DFT results

Task: estimate the r2SCAN ΔSCF on r2SCAN+rVV10 geometries result for a Ga atom (in CH3Ga; bonded to C, and to 3 O of the surface) of the adsorbed product of the step O-H* + O-GaMe2* → (O)2GaMe* + CH4 (earlier: GaMe3 binds at O-H and loses Me as CH4) on (0001) face of wurtzite-structure ZnO after hydroxylation, carrying 5.6 OH bridges per nm² (adsorbate coverage of 0.92 per nm²) (remark: its lab check passed, but had no case like this; the slab has an unscreened polarization field; the slab's own field lowers the top's lines by roughly 0.2 eV against the substrate's; its calibration, in a metal, may not carry over; the product may have lower forms).
Answer: Ga 2p3/2 binding energy (referenced to the vacuum level of the adsorbate-free surface, calibrated to one measured line) 1119.90 eV

Task: estimate the PBEsol on r2SCAN+rVV10 geometries result for a short-circuited metal-insulator-metal stack (metal: Pt(111), insulator: wurtzite AlN(0001)) (8 cation planes thick, fcc Pt strained to fit the film, abrupt single-domain model, with 1/3 H added for each outermost cation at its top interface, polarized toward the top interface) (remark: the same calculation in HSE06 missed its lab check; an electrode reconstructed).
Answer: electron injection barrier at the electrode from which the polarization points away 2.99 eV, electron injection barrier at the electrode to which the polarization points 2.86 eV, hole Schottky barrier height with polarization pointing away from the interface 1.22 eV and hole barrier Φ_h at the interface with positive bound polarization charge 1.35 eV

Q: What does r2SCAN give for a Ga atom (bonded to 4 O; 3.68 Å from the defect) at an O vacancy with one H 3.4 Å away (charge +1; as H on metal; the missing O was bonded to 1 In and 3 Ga; the metals nearest to the vacant site are Ga at 1.8 Å, Ga at 2.0 Å, Ga at 2.2 Å, In at 2.7 Å and Ga at 3.3 Å) in amorphous In-Ga oxide (In:Ga = 1:2) (remark: such values missed their lab check; a learned potential made the glass)?
A: The NQCC C_Q for Ga-71 is -16.8 MHz and the quadrupolar asymmetry parameter η_Q is 0.84.

Task: estimate the r2SCAN+rVV10//rev-vdW-DF2 result for CH3CH(CH3)OH adsorbed on (111)-oriented rhodium after prior adsorption of 1.9 C₅H₅ groups per nm² (1.57 nm² surface supercell) (remark: the same calculation in rev-vdW-DF2 missed its lab check on clean surfaces; the slab's lower magnetic state isn't used).
Answer: adsorption energy (negative values indicate binding) -0.86 eV

Q: What does ωB97X-D3(BJ) give for the reactant complex of Sb(N(CH3)2)3 + NH2 → Sb(CH3NCH2)(N(CH3)2)2 + NH3 (gas-phase abstraction) (calculated as a doublet)?
A: The S − ΣS(free reactants) at 298 K, 1 bar is -118.9 J/(mol K), the Sb–N distance for the extra bond between the two reactants is 2.03 Å, the Mayer bond order of the extra antimony–nitrogen bond connecting the two reactant fragments is 0.97, the Σq_Hirshfeld (atoms of reactant 1) is 0.17 e and the summed atomic spin populations Σρ_spin of the reactant 1 fragment is 1.00.

Task: estimate the RPBE//rev-vdW-DF2 result for the reaction Ti(CH3)(NH2)Cp2* → Ti(NH2)Cp2* + CH3* on N/Ti-terminated TiN(100) (remark: this method puts whole depositions too far uphill).
Answer: ΔE_r (each adsorbed species calculated separately) 0.29 eV

Q: What does r2SCAN give for substitutional Ni on Si sites at the (112)[1-10] symmetric tilt grain boundary of C11b-WSi2 (one segregated atom for every 0.82 nm² of boundary) (remark: not checked against measurements; the solute relaxes over 1 Å off that site)?
A: The lowest segregation energy, referenced to a substitutional site in bulk WSi2 (negative values favour segregation) is -0.95 eV.

Q: What does r2SCAN molecular dynamics give for a recoiling Ga atom in GaN in P63mc (wurtzite structure, bonded to 4 N, 192-atom cell at 0 K, kicked about 3° off [0001], 3° from pointing at a bonded neighbour, on a line that passes 0.1 Å from the N atom 1.9 Å ahead, one trajectory after a recoil of 42.8 eV)?
A: The ΔE_pot at 651.46 fs (relative to the pristine crystal) is 14.50 eV.

Task: estimate the HSE06 result for Ga on Al's site next to interstitial Cu in α-Al2O3 in R-3c (charge +3, spin 1, about C1 symmetry, nucleus: O with 4 Al at 1.91 to 2.13 Å and 1 Cu at 1.92 Å, 1.92 Å from the atom with the most spin).
Answer: a_iso(¹⁷O) -18.6 MHz, ¹⁷O anisotropic hfi parameter (A∥ − a)/2 -14.7 MHz, oxygen-17 quadrupole coupling constant (QCC) -3.35 MHz, electric field gradient asymmetry parameter 0.85, N↑ − N↓ in the atom's Voronoi cell 0.155 electrons and PAW-sphere s spin population of the atom 0.006 electrons

Task: estimate the HSE06 on r2SCAN geometries result for an O atom (bonded to 1 In, 1 Ga and 2 Zn; 3.26 Å from the defect) at an O vacancy (charge 0; the missing O was bonded to 4 Zn; nearest metals Zn at 1.6 Å, Zn at 1.7 Å, Zn at 1.8 Å, Zn at 1.8 Å and Ga at 3.5 Å) in amorphous In-Ga-Zn-O (In:Ga:Zn = 1:1:4) (remark: such values missed their lab check; a learned potential made the glass; the sign means little, as η is near 1).
Answer: ¹⁷O quadrupolar coupling constant C_Q -1.55 MHz

Q: What does PW6B95-D3(BJ)//ωB97X-D3(BJ) give for the WH3Br2···AlH2Br product complex formed by gas-phase ligand exchange between WH2Br3 and AlH3 (calculated as a doublet) (remark: not checked against measurements; strong spin-orbit coupling is left out)?
A: The enthalpy relative to the separated reactants at 298 K is -189.3 kJ/mol.

Q: What does r2SCAN+rVV10//rev-vdW-DF2 give for the decomposition of SiHI2* to SiI2* and H* on the Sc/Si-terminated (010) surface of ScSi indexed with c < a < b (remark: the same calculation in rev-vdW-DF2 missed its lab check; only an estimate, as no saddle converged; a reactant or product has no intact minimum; further bonds break past the saddle)?
A: The barrier height from the adsorbed reactant to the transition state is 0.41 eV.

Task: estimate the ωB97X-D3(BJ) result for the product complex formed when Ta(N(CH3)2)5 is silylated by SiH2Cl2 in the gas phase to Ta(N(CH3)2)4(SiHCl2) and HN(CH3)2 (spin multiplicity 1).
Answer: r_Ta–N (bond cleaved in the reaction) 2.45 Å, bond order (Mayer) of the Ta–N bond broken on going from reactants to products 0.31, r_H–Si (bond cleaved in the reaction) 2.73 Å, bond order (Mayer) of the H–Si bond broken on going from reactants to products 0.00, tantalum–silicon distance for the bond that the reaction forms 2.77 Å and Mayer bond order of the new Ta–Si bond made by the reaction 0.80

Task: estimate the r2SCAN result for a Cl–As defect pair (Cl(Te)–As(Te)) in zinc-blende CdTe in F-43m, no. 216 (lowest-energy structure taken separately for each charge) (remark: not checked against measurements).
Answer: defect relaxation volume for q = 0 -15.8 Å3, minimum dE_f/dε over defect orientations for biaxial tensile strain in the (001) plane, charge state 0 26 meV/%, upper bound over defect orientations of the formation energy change per unit tensile biaxial strain in the (001) plane, defect charge 0 26 meV/%, strain sensitivity of the defect formation energy under [110] uniaxial tensile stress, signed minimum over orientations (q = 0) 5 meV/% and maximum ∂E_form/∂ε over orientations, uniaxial tension along [110] with lateral relaxation, charge state 0 20 meV/%

Task: estimate the ωB97M-V//ωB97X-D3(BJ) result for the oxidative addition of SiH4 to Ir(hfac)(CO)2 in the gas phase, giving IrH(SiH3)(hfac)(CO)2 (hfac: hexafluoroacetylacetonate) (remark: this method missed its lab check on transition metals' reaction enthalpies).
Answer: 298 K reaction enthalpy -43.9 kJ/mol, reaction Gibbs free energy (T = 100 °C, p = 1 bar) 3.3 kJ/mol, reaction Gibbs free energy (T = 200 °C, p = 1 bar) 16.5 kJ/mol, reaction Gibbs free energy (T = 300 °C, p = 1 bar) 29.7 kJ/mol and reaction Gibbs free energy (T = 400 °C, p = 1 bar) 42.7 kJ/mol

Q: What does PBEsol give for the band of the umbrella of CH3 bonded to Al (one mode per cell) at the reacting site before the step O-AlMe(OiPr)* + H2O → O-Al(OH)(OiPr)* + CH4 (earlier: AlMe2(OiPr) monomer binds at O-H and loses Me as CH4) on amorphous InGaZnO4 with 6.9 OH per nm² (1.2 nm² cell) (remark: not checked against measurements; one small patch, and a learned potential made the glass; rough, from few k-points)?
A: The in-plane infrared intensity I_x + I_y per cell is 3.0 km/mol.

Q: What does r2SCAN give for Ir on Sn's site in rutile SnO2 in P42/mnm (in its lowest form at each charge) (remark: the supercell may bias an open shell's anisotropy; not checked against measurements)?
A: The lowest principal value of the force dipole tensor at defect charge q = 0 (positive when it dilates the crystal) is -5.6 eV, the middle principal value of the elastic dipole tensor P_ij at q = 0 (positive = expands the crystal) is -4.4 eV and the largest principal value of the elastic dipole tensor in charge state 0 (positive for lattice expansion) is -2.8 eV.

Task: estimate the r2SCAN result for an In atom (bonded to 4 O; to 5 O without the defect; 2.52 Å from the defect) at an O vacancy holding two H (charge +2; as one H on metal and a hydroxyl; the missing O was bonded to 2 In and 2 Zn; nearest metals Zn at 1.9 Å, Zn at 1.9 Å, In at 2.6 Å, In at 2.9 Å and Zn at 3.3 Å) in amorphous In-Zn-O with In:Zn = 1:5 (remark: not checked against measurements; a learned potential made the glass; without the cell's charged background, about 0.2 eV higher per unit of positive charge; with the core hole its sign may differ).
Answer: ΔE_B(In 1s, initial state) with respect to the pristine-film In average 0.58 eV and initial-state In 1s core-level shift (CLS) from the same atom's binding energy in the pristine structure 0.20 eV

Task: estimate the optB88-vdW//rev-vdW-DF2 result for SiHCl3 on Ni/Si-terminated NiSi(111) with 1.9 Me-amd nm⁻² preadsorbed (1.54 nm² cell, Me-amd: N,N'-dimethylacetamidinate) (remark: the same calculation in rev-vdW-DF2 missed its lab check on clean surfaces; the clean surface's cell may differ in width).
Answer: change in adsorption energy relative to the clean surface (positive = weaker binding) -0.28 eV

Task: estimate the PBEsol on HSE06 geometries result for Ru substituting for Ge in rutile GeO2 (charge 0, spin 1, about D2h symmetry, nucleus: O with 2 Ge at 1.86 to 1.90 Å and 1 Ru at 1.95 Å, 1.95 Å from the atom with the most spin, mean of 4 alike).
Answer: a_iso(¹⁷O) -1.76 MHz, ¹⁷O anisotropic hfi parameter (A∥ − a)/2 -8.28 MHz, oxygen-17 quadrupole coupling constant (QCC) 6.01 MHz and N↑ − N↓ in the atom's Voronoi cell 0.099 electrons

Task: estimate the ωB97M-V/C-PCM//B3LYP-D4 result for the aqueous cleavage of the Si-Ge bond of SiH2(OH)-Ge(SiH3)3 (a cluster model of SiGe) by F⁻ (3 further explicit waters, etchant at 1 mol/L, associative path) (remark: this method missed its lab check; ωB97M-V's barriers for Ge and SiGe are far above those from measured etch rates).
Answer: Gibbs energy of activation at 25 °C taken as the largest increase from the reactants or any preceding minimum 33.4 kJ/mol and log₁₀(k_TST/s⁻¹) per bond (25 °C, [etchant] = 1 M) 6.9

Task: estimate the r2SCAN ΔSCF result for an O atom (neighbours Ga at 1.86 Å (which has 4 O), Ga at 1.88 Å (4 O), Zn at 1.90 Å (4 O)) in amorphous In-Ga-Zn-O (In:Ga:Zn = 1:3:6) (non-defective cell, melt-quench realization 5) (remark: not checked against measurements; a learned potential made the glass).
Answer: O 1s binding energy relative to the average for oxygen in the defect-free film 0.67 eV

Q: What does transition-state theory on PBEsol with r2SCAN+rVV10's prefactor give for a lone Sn adatom at a step of Ag(100) whose edge runs along a close-packed row (remark: the same calculation in r2SCAN+rVV10 missed its lab check on barriers)?
A: The Γ_hop per path on the terrace at 25 °C is 33 s⁻¹, the Γ_hop per path on the terrace at 100 °C is 5000 s⁻¹, the Γ_hop per path on the terrace at 250 °C is 1.5e+06 s⁻¹ and the Γ_hop per path on the terrace at 400 °C is 3.6e+07 s⁻¹.

Q: What does r2SCAN give for interstitial K in Al7BN8 in Cm, no. 8 (ordered phase of the alloy) (remark: the guest may have taken a host atom's site)?
A: The shortest K–N bond length, q = 0 is 2.37 Å.